Computed values

Crystal & Symmetry & System & Method & Electronic DOS in a window of about ±0.4 eV centered on the Fermi energy [states/eV per atom] \\
\hline
TiV13Co2 & Imma & middle pair & r²SCAN & 1.262 \\